Computed values

formula  symmetry  theory  remark  mixing energy relative to Ni4TiSi3 and Pt4TiSi3 in the Cmm2 structure [meV per atom]
TiPt2Ni2Si3  No. 3  SOGGA  doubtful: it includes the strain energy of another functional's geometry  2.198
TiPt3NiSi3  No. 35  HSE03  doubtful: it includes the strain energy of another functional's geometry  12.04